Simulation summary

Task: estimate the DFT (r2SCAN) result for AlV6W (Pm-3).
Answer: interband ε_2 at 3 eV 19 and interband ε_2 at 5 eV 12

Task: estimate the DFT (r2SCAN) result for CaPdAu5 (I-4m2).
Answer: interband ε_2 at 0.5 eV 25, interband ε_2 at 0.75 eV 34, interband ε_2 at 1 eV 50, interband ε_2 at 1.25 eV 38, interband ε_2 at 1.5 eV 26 and interband ε_2 at 2 eV 17

Task: estimate the DFT (r2SCAN) result for terbium disulfide (TbS2) (P4/nmm).
Answer: interband ε_2 at 0.5 eV 4.2, interband ε_2 at 0.75 eV 1.2, interband ε_2 at 1 eV 0.69, interband ε_2 at 1.25 eV 0.73, interband ε_2 at 1.5 eV 0.84 and interband ε_2 at 2 eV 0.97

Q: What does DFT (r2SCAN) give for AuMg2Ni (P4/mmm)?
A: The interband ε_2 at 3 eV is 9.2 and the interband ε_2 at 5 eV is 3.2.

Q: What does DFT (r2SCAN) give for GeNSr (P4/nmm)?
A: The interband ε_2 at 3 eV is 5.3 and the interband ε_2 at 5 eV is 6.4.

Task: estimate the DFT (r2SCAN) result for Al13Mn4Si4 (F-43m).
Answer: interband ε_2 at 3 eV 25 and interband ε_2 at 5 eV 11

Task: estimate the DFT (r2SCAN) result for In2Ni2Zn (Immm).
Answer: interband ε_2 at 0.5 eV 51, interband ε_2 at 0.75 eV 20, interband ε_2 at 1 eV 10, interband ε_2 at 1.25 eV 9.4, interband ε_2 at 1.5 eV 12 and interband ε_2 at 2 eV 15

Task: estimate the DFT (r2SCAN) result for In2Mg3 (R-3m).
Answer: interband ε_2 at 3 eV 5.0 and interband ε_2 at 5 eV 1.1

Q: What does r2SCAN+rVV10 give for As2AuSb2 (C2/m)?
A: The interband ε_2 at 3 eV is 14 and the interband ε_2 at 5 eV is 3.3.

Q: What does DFT (r2SCAN) give for CuGa2LaPd2 (Cmmm)?
A: The interband ε_2 at 3 eV is 9.2 and the interband ε_2 at 5 eV is 7.9.

Q: What does DFT (r2SCAN) give for ZrTa2Ru2 (Cmcm)?
A: The interband ε_2 at 3 eV is 23 and the interband ε_2 at 5 eV is 14.

Q: What does DFT (r2SCAN) give for Al2Mg2Zn15 (R-3m)?
A: The interband ε_2 at 0.5 eV is 201, the interband ε_2 at 0.75 eV is 103, the interband ε_2 at 1 eV is 66, the interband ε_2 at 1.25 eV is 64, the interband ε_2 at 1.5 eV is 51 and the interband ε_2 at 2 eV is 40.

Task: estimate the DFT (r2SCAN) result for Nb3Se2Ta (C2/m).
Answer: interband ε_2 at 0.5 eV 82, interband ε_2 at 0.75 eV 51, interband ε_2 at 1 eV 40, interband ε_2 at 1.25 eV 31, interband ε_2 at 1.5 eV 27 and interband ε_2 at 2 eV 21

Task: estimate the DFT (r2SCAN) result for C2NbSc2 (R-3m).
Answer: interband ε_2 at 3 eV 9.0 and interband ε_2 at 5 eV 8.6

Task: estimate the DFT (r2SCAN) result for Ge3Sr3Zn2 (Cmcm).
Answer: interband ε_2 at 0.5 eV 4.8, interband ε_2 at 0.75 eV 7.0, interband ε_2 at 1 eV 14, interband ε_2 at 1.25 eV 15, interband ε_2 at 1.5 eV 17 and interband ε_2 at 2 eV 23

Task: estimate the DFT (r2SCAN) result for YMg4Ga2 (Cmmm).
Answer: interband ε_2 at 3 eV 12 and interband ε_2 at 5 eV 4.2

Q: What does DFT (r2SCAN) give for BaCa2InRh (P4/mmm)?
A: The interband ε_2 at 3 eV is 7.3 and the interband ε_2 at 5 eV is 4.0.

Task: estimate the DFT (r2SCAN) result for As2DyNi4 (P4_2/mnm).
Answer: interband ε_2 at 3 eV 9.6 and interband ε_2 at 5 eV 8.8

Task: estimate the DFT (r2SCAN) result for AuGeLaZn2 (I4mm).
Answer: interband ε_2 at 3 eV 15 and interband ε_2 at 5 eV 8.0

Task: estimate the DFT (r2SCAN) result for CuS2Y3 (Immm).
Answer: interband ε_2 at 3 eV 6.4 and interband ε_2 at 5 eV 4.9

Task: estimate the DFT (r2SCAN) result for Ca2Ag3InAl4 (P-4m2).
Answer: interband ε_2 at 0.5 eV 84, interband ε_2 at 0.75 eV 33, interband ε_2 at 1 eV 18, interband ε_2 at 1.25 eV 13, interband ε_2 at 1.5 eV 13 and interband ε_2 at 2 eV 14

Q: What does DFT (r2SCAN) give for AuCa2Pt3Si4 (P-4m2)?
A: The interband ε_2 at 0.5 eV is 65, the interband ε_2 at 0.75 eV is 54, the interband ε_2 at 1 eV is 42, the interband ε_2 at 1.25 eV is 25, the interband ε_2 at 1.5 eV is 20 and the interband ε_2 at 2 eV is 11.

Task: estimate the DFT (r2SCAN) result for Ba2BiO5Zn (Cmc2_1).
Answer: interband ε_2 at 0.5 eV 0.00, interband ε_2 at 0.75 eV 0.00, interband ε_2 at 1 eV 0.00, interband ε_2 at 1.25 eV 0.01, interband ε_2 at 1.5 eV 0.30 and interband ε_2 at 2 eV 0.76

Q: What does DFT (r2SCAN) give for Cu2Pd9Sb (P4/mmm)?
A: The interband ε_2 at 3 eV is 11 and the interband ε_2 at 5 eV is 5.8.